Calculations on the (La$_{\mathrm{Hf}}$–Zr$_{\mathrm{Hf}}$) defect complex in monoclinic hafnium oxide (P2$_{1}$/c) (charge +2, spin 3/2, about C1 symmetry, nucleus: Hf with 7 O at 2.00 to 2.30 Å, 7.45 Å from the atom with the most spin) with PBEsol on HSE06 geometries (remark: the isotropic part lacks core polarization) yield an isotropic ¹⁷⁷Hf hyperfine coupling a of -5.18 MHz and an axial ¹⁷⁷Hf hyperfine coupling b (A∥ = a + 2b) of 0.48 MHz.